Simulation summary

- gas-phase ligand-exchange reaction BBr(CH<sub>2</sub>CH<sub>3</sub>)<sub>2</sub> + Zn(C<sub>2</sub>H<sub>5</sub>)<sub>2</sub> → B(CH<sub>2</sub>CH<sub>3</sub>)<sub>3</sub> + Zn(C<sub>2</sub>H<sub>5</sub>)Br: CCSD(T)//ωB97X-D3(BJ) (remark: not checked against measurements) H(products) − H(reactants) at 298 K -88.7 kJ mol⁻¹
- the gas-phase ligand exchange Ti(N(CH3)2)4 + SiH2Cl2 → TiH(N(CH3)2)3 + SiHCl2N(CH3)2: r²SCAN-D4//ωB97X-D3(BJ) (remark: not checked against measurements) H(products) − H(reactants) at 298 K 25.2 kJ mol⁻¹